Within r2SCAN, a (310)-oriented surface of calcium metastannate [I4/mcm, No. 140] (remark: perhaps lowered by a distortion) is found to have a surface formation energy of 1.40 J/m^2. ilmenite magnesium metastannate was studied in r2SCAN with the gap of HSE06, with independent particles, where its film k at 248 nm equals 0.12 and its optical constant n of the film at a wavelength of 248 nm equals 2.15. Na₂MgGeO₄ [Pc, No. 7] was studied in r2SCAN, where its atomic volume equals 13.3 Å^3/atom. Within strained cells' levels (r2SCAN, without spin-orbit coupling), Mg₂SeS [P4̄m2, No. 115] is found to have a hole deformation potential of 3.4 eV.